the reaction Al(N(CH3)2)2Cl* → Al(N(CH3)2)2* + Cl* on Al/Co-terminated CoAl(110) by harmonic transition-state theory on optB88-vdW//rev-vdW-DF2 (remark: the same calculation in rev-vdW-DF2 missed its lab check on barriers; the barrier may be far too high, as the path may not begin at the reactant's lowest pose) → log10 k_fwd (s⁻¹) at 200 °C 9.4, log10 k_fwd (s⁻¹) at 300 °C 10.2, log10 k_fwd (s⁻¹) at 400 °C 10.8, common logarithm of the rate constant of the back reaction in s⁻¹ per site, at 300 °C and unit coverages 10.9, log10 of the probability of reaction per surface impingement from the gas at 300 °C 0.0
P21/c monoclinic phase of HfO₂ with Y dopants at 6.25% of cation sites and charge-neutralizing O vacancies at 1.56% of sites, film constrained in plane to the (001) net of the polar phase, biaxially strained by +1%, own lowest-energy orientation, alloy modeled by one Hf₃₀Y₂O₆₃ SQS by r²SCAN+rVV10 → density (ρ) 9.763 g cm⁻³, ω_eff of the polar phonons 333 1/cm
Ta(HBr)(NH)Br₂ on N-terminated ε-TaN(101̄1) by rev-vdW-DF2 (remark: some starts fell apart, so it may be short-lived) → d(Ta–N) in the adsorbate 2.04 Å, d(N–H) in the adsorbate 1.03 Å
CCCC_ad → 2 C2_ad on Rh(211) by harmonic transition-state theory on r²SCAN+rVV10//rev-vdW-DF2 (remark: the same calculation in rev-vdW-DF2 missed its lab check on barriers; the slab's lower magnetic state isn't used) → log10 k_fwd (s⁻¹) at 200 °C 6.3, log10 k_fwd (s⁻¹) at 300 °C 7.6, log10 k_fwd (s⁻¹) at 400 °C 8.5, common logarithm of the rate constant of the back reaction in s⁻¹ per site, at 300 °C and unit coverages -0.3
the reaction CC(O)CC(CF3)O* → CC(O)CC(CF2)O* + F* on Al-terminated θ-CuAl2(001) by rev-vdW-DF2 (remark: not checked against measurements; the surface itself rearranges) → surface reaction energy ΔE, each adsorbate in its own cell -1.49 eV
single Ru atom inserted into the a-Si:H network at 10 at.% H, charge state q = -1, electron chemical potential at midgap, average over the cells' most stable sites by r²SCAN (remark: not checked against measurements; a learned potential made the glass; an electronic state is unsure; the glass settled further in some cells) → incorporation energy with respect to bulk Ru -0.76 eV, solution energy referenced to the isolated Ru atom -7.03 eV
amorphous Al2O3 with 7.2 OH per nm², reaction O-H* + MoO2Cl2 → O-MoO2Cl* + HCl at a full inhibitor layer of trichloro(propyl)silane (bound by Si(nPr)Cl3 + H* → SiC3H7Cl2* + HCl; 2.7 per nm²), less one molecule per cell,, 1.11 nm² cell, gas at 10 Pa by transition-state theory on HSE06-D3(BJ)//r²SCAN+rVV10 (remark: not checked against measurements; a higher saddle may lie on the way; one patch of a glass that a learned potential made; the slab has a lower form; with estimated vibrations) → log10 of the site-normalized net reaction rate in s⁻¹ at 250 °C, with competing channels neglected 3.6, log10 of the site-normalized net reaction rate in s⁻¹ at 400 °C, with competing channels neglected 2.6, log10 of the site-normalized net reaction rate in s⁻¹ at 550 °C, with competing channels neglected 2.0
a free-standing (101) film of 5 cation layers cut from tetragonal (P42/nmc) Hf0.5Zr0.5O2, indexed on a 3.6 × 3.6 × 5.2 Å cell, Hf and Zr in alternate planes, with 1 × (O added as a peroxide) on each face per 45 Å² cell by r²SCAN+rVV10 (remark: not checked against measurements; the k-mesh can miss a band edge) → ionisation energy I (mean of top and bottom faces) 6.83 eV, χ (mean of both faces) 3.42 eV, theoretical Eg (counting any surface states) 3.4 eV
amorphous In-Ga-Zn oxide (In:Ga:Zn = 2:1:1), 13 O atoms (those within 4 Å of the defect) at an O vacancy (charge 0; the missing O was bonded to 3 In and 1 Zn; nearest metals Zn at 1.8 Å, In at 1.9 Å, In at 2.1 Å, In at 2.2 Å and In at 3.6 Å) by r²SCAN (remark: not checked against measurements; a learned potential made the glass; includes a lasting rearrangement of the glass) → mean initial-state chemical shift in O 1s binding energy with respect to the same sites in the defect-free host -0.11 eV
P21/c monoclinic phase of Hf₀.₅Zr₀.₅O₂ with Ca dopants at 6.25% of cation sites and charge-neutralizing O vacancies at 3.12% of sites, film constrained in plane to the (001) net of the polar phase, biaxially strained by 0%, own lowest-energy orientation, alloy modeled by one Hf₁₅Zr₁₅Ca₂O₆₂ SQS by r²SCAN+rVV10 (remark: not checked against measurements) → smallest pseudocubic lattice constant 5.045 Å, intermediate pseudocubic lattice parameter 5.257 Å, longest edge of the pseudocubic cell 5.289 Å
interstitial H atom beneath the tetragonal WSi₂(112) surface with Si termination, most favorable subsurface site in the top 2.15 Å for the most weakly adsorbed atom at a coverage of 9.7 H atoms per nm² (8 per supercell), the rest left on the surface by RPBE on rescaled rev-vdW-DF2 geometries (remark: the same calculation in rev-vdW-DF2 missed its lab check on pure metals) → ΔE relative to on-surface H 1.19 eV
alpha-quartz SiO2 (space group P3221), B on Si's site next to N on O's site, charge -1, spin 1/2, about C1 symmetry, nucleus: N with 1 B at 1.53 Å and 1 Si at 1.69 Å, part of the defect and with the most spin by DD-PBE0 on HSE06 geometries → a_iso(¹⁴N) 29.5 MHz, b(¹⁴N) in A∥ = a + 2b 40.4 MHz, CQ(¹⁴N) 5.81 MHz, Voronoi atomic spin population ρ 0.893 electrons
clean Co(0001), band of the rock of CH2 bonded to C and S (mixed with the rock of CH3 bonded to C; one mode per cell) at the reacting site after the step EtSH → SEt* + H* (EtSH dissociates at a bond to H), 0.8 nm² surface cell by r²SCAN+rVV10 (remark: not checked against measurements; the product may have lower forms) → absolute IR intensity A per cell (E-field perpendicular to the surface) 0.0 km/mol
tungsten (W) (space group Im3̄m, No. 229), free-standing 1.04 nm diameter [110] nanowire, 24-atom repeat unit by PBEsol on rescaled r²SCAN geometries (remark: this method missed its lab check on elements' work functions) → WF 4.41 eV
Zn substituting for one Pd atom at a depth of 2.3 Å in Pd(111) by RPBE on rescaled rev-vdW-DF2 geometries (remark: the same calculation in rev-vdW-DF2 missed its lab check on pure metals) → substitutional energy of Zn at the Pd site (μ_Zn and μ_Pd from the pure solids) -1.56 eV, energy of the impurity at this site relative to the same kind of site 4.5 Å deep (negative means more stable here) -0.09 eV
germanium telluride (GeTe) (space group R3m, No. 160), cleavage on the (11-20) plane, polar rhombohedral structure, with a stepped cut in a cell of 6.08 × 8.81 Å at 94° by HSE06 on r²SCAN geometries (remark: not checked against measurements) → ideal work of separation to form two relaxed surfaces in the most favorable configuration found with r2SCAN 0.593 J/m²